When Sr$_3$Hf$_2$O$_7$ (Ccce, orthorhombic) is calculated with DD-r2SCANH, the theoretical widest gap near the Fermi level is 6.885 eV and the theoretical gap between filled and empty levels is 6.885 eV.

When the (10-10) surface of SrNiO3 (P63mc) (9.3 Å film) is calculated with SOGGA (remark: doubtful: it includes the strain energy of another functional's geometry), the surface energy is 0.65 J/m2.

We ran PBEsol+DMFT on LiFe$_3$C (Pm-3m, cubic) and found that its largest lasting moment of a d shell in the paramagnet is 1.232 μB, its largest instantaneous moment of a d shell is 2.068 μB and its mass enhancement of the quasiparticles is 3.301.

We ran r2SCAN on a (110)-oriented film of MgGeO$_3$ (slab thickness of about 8 Å) and found that its electron affinity is 4.03 eV.

When vanadium replacing Al (site 1 of 3) in ZrGa2-type TiAl$_2$ (substituted fraction x = 1/24) is calculated with r2SCAN+rVV10, the substitution energy is 0.64 eV.

When Zn replacing Ga (Zn$_{\mathrm{Ga}}$) in GaB$_4$As$_5$ (Cm, monoclinic) (substituted fraction x = 1/5) is calculated with mBJ (remark: doubtful: the moment doesn't fit the electron count, so bands are partly filled on this k-mesh), the net spin moment of the cell is 0.667 μB and the largest spin moment on one atom is 0.108 μB.

When the (100) surface of MgLa2Co2 (P4/mbm) (10.9 Å film) is calculated with r2SCAN, the mean distance to the nearest neighbour is 2.515 Å, the distance between the film's outermost nuclei is 9.368 Å and the shortest distance between two atoms is 2.288 Å.

When the CaIrFeGe$_2$(100) surface (I-4m2, tetragonal) (thickness t = 6.1 Å) is calculated with SOGGA, the density of states within about 0.2 eV of the Fermi level is 0.688 states/eV per atom, the spin polarisation near the Fermi level is -31.39 % and the largest spin moment on one atom is 2.288 μB.

When Sc$_7$RuN$_8$ (P4/mmm, tetragonal) (distant dopant pair) is calculated with HSE06, the density of states within about 0.4 eV of the Fermi level is 0.077 states/eV per atom, the spin polarisation near the Fermi level is -89.82 %, the net spin moment of the cell is 2 μB and the largest spin moment on one atom is 0.759 μB.

We ran LDA on neutral antisite C on the Si sublattice (C$_{\mathrm{Si}}$) (4-fold site) in Si$_8$C$_7$Ge (F-43m, cubic) (64-atom simulation cell, with respect to the elemental phases) (remark: doubtful: it includes the strain energy of another functional's geometry) and found that its formation energy is 5.24 eV.

We ran PBEsol on the Ga-III(101) surface (thickness t = 9.5 Å) and found that its surface energy is 0.55 J/m2. In the lab, Ga (Cmce) shows a mean surface energy of 0.77 J/m² (293 K).

When Mg replacing Ti (Mg$_{\mathrm{Ti}}$) (site 2 of 4) in Ti$_9$NbZn$_2$ (P4/mmm, tetragonal) (substituted fraction x = 1/18) is calculated with r2SCAN, the density of states within about 0.4 eV of the Fermi level is 1.200 states/eV per atom.